DFT results

At the GGA-PBEsol level, P substituting for N (next to 3 Al and 1 Ga) in GaAlN2 (space group P3m1) (1 in 18) shows a lattice parameter a of 3.186 Å, a unit-cell parameter c of 5.163 Å, an avg. dopant–NN distance (4 neighbors) of 2.212 Å and a relative change in volume per atom of 3.891 %.

At the GGA-PBEsol level, hexagonal niobium phosphide (space group P-6m2, no. 187) shows a lattice parameter a of 3.291 Å and a unit-cell parameter c of 3.321 Å.

At the GGA-PBE level, monoclinic ordered Hf0.5Zr0.5O2 (space group P21/c, no. 14) shows a lattice parameter a of 5.859 Å, a unit-cell parameter b of 4.880 Å, a unit-cell parameter c of 5.858 Å, a density of 7.172 g/cm^3, an average distance from each atom to its closest neighbor of 2.098 Å and a ∠(a, c) of the conventional cell of 112.7 deg.

In experiments on FeI2 (P-3m1), a = 4.04, c = 6.74 Å (CdI2 type) and the density is 5315 kg/m³ (hexagonal, 298 K). At the rev-vdW-DF2 level, CdI2-type iron(II) iodide shows a lattice parameter a of 3.962 Å, a unit-cell parameter c of 6.700 Å, a density of 5.645 g/cm^3, an average distance from each atom to its closest neighbor of 2.803 Å and a mean layer spacing of 6.700 Å.

At the GGA-PBEsol level, a Zr-on-Nb substitution in L12 Co3Nb (space group Pm-3m, no. 221) (on 1 of 8 sublattice sites) shows a lattice parameter a of 3.592 Å, an avg. dopant–NN distance (12 neighbors) of 2.577 Å and a relative change in volume per atom of 0.802 %.

According to LDA, TaMo4 (space group Fmmm) has a lattice parameter a of 3.141 Å, a unit-cell parameter b of 4.462 Å, a unit-cell parameter c of 22.13 Å, a density of 12.10 g/cm^3, an average distance from each atom to its closest neighbor of 2.691 Å and a minimum distance between any two atoms of 2.682 Å.

According to r²SCAN, orthorhombic ordered In0.8Ga0.2P (space group Imm2, no. 44) has a lattice parameter a of 4.106 Å, a unit-cell parameter b of 20.57 Å and a unit-cell parameter c of 5.815 Å.

According to GGA-PBEsol, a Ge-on-Sb substitution in hexagonal HgCsSb (space group P63/mmc, no. 194) (on 1 of 8 sublattice sites) has a lattice parameter a of 4.813 Å, a unit-cell parameter c of 11.59 Å, an avg. dopant–NN distance (3 neighbors) of 2.620 Å and a relative change in volume per atom of -1.179 %.

At the GGA-PBE level, tetragonal TiSnBa2O6 (space group P4mm, no. 99) shows a lattice parameter a of 5.782 Å and a unit-cell parameter c of 4.215 Å.

At the GGA-PBEsol level, an Al-on-Zn substitution (site 1 of 3) in monoclinic Zn3Hg2S2Te3 (space group Cm, no. 8) (on 1 of 9 sublattice sites) shows a lattice parameter a of 7.337 Å, a unit-cell parameter b of 4.234 Å, a unit-cell parameter c of 17.71 Å, an avg. dopant–NN distance (4 neighbors) of 2.631 Å and a relative change in volume per atom of 1.121 %.

At the GGA-PBE level, trigonal SnPb2SSe2 (space group P3m1, no. 156) shows a lattice parameter a of 4.303 Å, a unit-cell parameter c of 10.59 Å, a density of 7.070 g/cm^3, an average distance from each atom to its closest neighbor of 2.993 Å and a minimum distance between any two atoms of 2.959 Å.

According to r2SCAN+D3(BJ), monoclinic BiSbSeTe2 (space group P2/m, no. 10) has a lattice parameter a of 7.368 Å, a unit-cell parameter b of 4.244 Å, a unit-cell parameter c of 10.57 Å, a density of 6.864 g/cm^3, an average distance from each atom to its closest neighbor of 2.999 Å and a ∠(a, c) of the conventional cell of 103.3 deg.